DFT results

crystal & symmetry & case & theory & volume per atom [A^3/atom] \\
\hline
tetragonal Hf5Zr20(CN)C24 & I4 & nonmagnetic calculation & r²SCAN & 13 \\
Sb$_5$Se$_8$ & F-43m & - & r²SCAN & 32 \\
K$_2$Cu$_5$Te$_5$ & Cmcm & - & r²SCAN & 26 \\
PdV2O6 & C2/c & - & r²SCAN & 14 \\